Calculated properties

According to DFT (r2SCAN), the (100) surface of SrScAs [P4/nmm] (14.9 Å film) has a density of electronic states g(E) within roughly 0.2 eV on either side of the Fermi level of 0.757 states/eV per atom.

At the DFT (LDA) level, a cubic ZrIrNiAl(110) slab [F-43m] (thickness t = 4.4 Å) (remark: doubtful: it includes the strain energy of another functional's geometry) shows a γ_surf of 2.07 J/m².

According to HSEsol, CdInSbS [R3m] has a calculated E_g (direct) of 0.150 eV.

According to HISS, a tetragonal La4CoBi2(100) slab [I4/mmm] (thickness t = 7.4 Å) has a density of electronic states g(E) within roughly 0.2 eV on either side of the Fermi level of 0.677 states/eV per atom.

According to DFT (r2SCAN), an I_S center in tetragonal K2Na2SSe [P4mm] (1 out of 4) (remark: doubtful) has an energy of substitution of 1.67 eV.

According to r2SCAN+SOC, Au substituting for Rh (next to 3 Ge and 8 Zn) in Rh2Zn4GeSi [P-6m2] (1 in 8) has a density of electronic states g(E) within roughly 0.4 eV on either side of the Fermi level of 0.166 states/eV per atom.

According to HISS, a tetragonal HgP2(001) slab [P4_32_12] (thickness t = 19.6 Å) has an E_vac − E_VBM of 5.33 eV.

At the DFT (LDA) level, a tetragonal Y8Ti(100) slab [I4/mmm] (thickness t = 10.4 Å) shows a density of electronic states g(E) within roughly 0.2 eV on either side of the Fermi level of 1.958 states/eV per atom.

According to HSEsol, anti-ThCr2Si2-type La2BiO2 has a density of electronic states g(E) within roughly 0.4 eV on either side of the Fermi level of 0.133 states/eV per atom.

At the rev-vdW-DF2 level, a sheet of trigonal ZnRe2O8 (zinc perrhenate) [P-3m1] (layer count 2) shows an electron affinity (EA) of 5.12 eV.

According to PET-MAD-S 1.6 (machine-learned potential), Zn substituting for Al (site 2 of 4) in Hf3WAl8 [R3m] (1 in 32) has an energy of substitution of 0.01 eV.

According to hybrid DFT (HSE06), a Pd_Zn center in perovskite zinc metagermanate [Pnma] (1 out of 8) has a calculated largest E_g near the Fermi energy of 2.690 eV, a calculated gap between the highest occupied and lowest unoccupied levels of 2.690 eV, a M_tot per cell of 2 Bohr magnetons and a largest atomic spin magnetic moment of 1.369 Bohr magnetons.

According to DFT-PBEsol, monoclinic Ti2VPd8 [C2/m] has a density of electronic states g(E) within roughly 0.4 eV on either side of the Fermi level of 0.730 states/eV per atom.

According to optB88-vdW, Mo2AlSiGe2 [Amm2] has a density of electronic states g(E) within roughly 0.4 eV on either side of the Fermi level of 0.410 states/eV per atom.

At the optB88-vdW level, hexagonal Hf3Ti3Ge2Si [P-62m] shows a calculated energy band gap of 0.00 eV.

At the DFT (r2SCAN) level, a B_Ge center in spinel nickel germanate (1 out of 4) (remark: doubtful: the moment doesn't fit the electron count, so bands are partly filled on this k-mesh) shows a M_tot per cell of 16.46 Bohr magnetons and a largest atomic spin magnetic moment of 1.698 Bohr magnetons.

According to vdW-DF-C09, CrMoPt6 [P-6m2] has a density of electronic states g(E) within roughly 0.4 eV on either side of the Fermi level of 1.090 states/eV per atom, a spin polarization P close to the Fermi level of 30.07 % and a largest atomic spin magnetic moment of 2.862 Bohr magnetons.

According to PET-OMat-S (machine-learned potential), ScCu5 [F-43m] has a compression modulus of 118 GPa.

According to AM05, a monoclinic La2Fe2P2N(110) slab [C2/m] (thickness t = 10.4 Å) has a density of electronic states g(E) within roughly 0.2 eV on either side of the Fermi level of 0.725 states/eV per atom.

At the DFT (LDA) level, a C40 niobium disilicide(0001) slab [P6_222] (thickness t = 8.8 Å) shows a work function of 4.24 eV. As measured, NbSi2 (P6222) has a work function of 4.34 eV.

At the MACE-MPA-0 (machine-learned potential) level, a rhombohedral TaNiSi(10-11) slab [R-3m] (thickness t = 13.2 Å) shows a γ_surf of 2.04 J/m².

At the TM level, a trigonal TaWN(11-20) slab [P3m1] (thickness t = 6.1 Å) shows a density of electronic states g(E) within roughly 0.2 eV on either side of the Fermi level of 0.483 states/eV per atom.

According to DFT (r2SCAN), Pd substituting for Cu (site 2 of 4) in SrCa3Cu4 [P3m1] (1 in 16) has an energy of substitution of -1.08 eV.

At the DFT (r2SCAN) level, a (010) film of Nb3Ru (~9 Å slab cut parallel to {110} of the cubic parent structure, with Mo occupying the outermost Nb sites) shows a work function of 4.54 eV.